Computed values

SnS2 (Fd-3m), (001) surface, 7.9 Å film by BLYP+D3(BJ) (remark: doubtful: it includes the strain energy of another functional's geometry) -> surface energy σ 0.60 J/m2
LiSbSe2 (I4_1/amd) by DFT-PBEsol -> mean atomic volume 22.4 A^3/atom
SnSi2Ge3 (010) (Cm), 4.0 Å thick hydrogen-passivated film by PET-OMat-S (machine-learned potential) -> surface energy γ relative to the bulk crystal and gas-phase H2 0.187 J/m2
vacancy-ordered double perovskite Cs2SnBr6 (Fm-3m), (111) surface, 18.7 Å film by DFT-PBEsol -> calculated direct gap E_g,dir 1.434 eV
HfTiN2 (P4/mmm), (110) surface, 6.6 Å film by DFT-PBE -> mean density of states in a window of roughly ±0.2 eV centred on E_F 0.402 states/eV per atom
rock-salt SrO (Fm-3m), P substituting for O, 1 in 16 by DFT (LDA) -> energy of substitution 7.14 eV
ordered NbSe1.25S0.75, 2D form by SevenNet-0 (machine-learned potential) (remark: doubtful: the cell and its end members may not have kept one structure) -> enthalpy of mixing from the two-dimensional end members NbS2 and NbSe2 of the same structure type -3.061 meV atom⁻¹
LiCuH2 (110) (I-42d), film 9.0 angstroms in thickness by DFT-PBE -> slab thickness between the outermost nuclei 8.018 Å, minimum interatomic distance 1.599 Å
LaTaO4 (I-4m2), (100) surface, 10.0 Å film by DFT (r2SCAN) -> surface energy σ 0.65 J/m2
VWCN (11-20) (R3m), film 9.1 angstroms in thickness by DFT-PBEsol (remark: doubtful: it includes the strain energy of another functional's geometry) -> surface energy σ 2.54 J/m2
VMnCrAlO6 (R3) by PET-OMat-S (machine-learned potential) -> Voigt–Reuss–Hill shear modulus 50.70 GPa, Young's modulus E in the Hill approximation 139.3 GPa, elastic tensor component C11 261.3 GPa, elastic tensor component C12 206.1 GPa, elastic tensor component C13 118.6 GPa, elastic tensor component C33 260.9 GPa
TiNiSi2 (100) (Pmn2_1), film 5.7 angstroms in thickness by DFT-PBE -> average nearest-neighbor distance ⟨d_NN⟩ 2.417 Å, slab thickness between the outermost nuclei 4.102 Å, minimum interatomic distance 2.314 Å
orthorhombic LaScO3 (Pnma), neutral Sc vacancy, 40-atom cell, from the pure elements by SevenNet-0 (machine-learned potential) -> E_form 12.86 eV
HfTaSe4 (P-3m1), neutral vacancy on the Hf sublattice (VHf), 24 atoms per supercell by r2SCAN+rVV10 -> mean density of states in a window of roughly ±0.4 eV centred on E_F 0.586 states/eV per atom
CsLaNF (11-20) (R3m), film 5.8 angstroms in thickness by RPBE -> ionization potential 1.30 eV
InGaNAs (P3m1) by DFT (LDA) -> calculated energy band gap 0.00 eV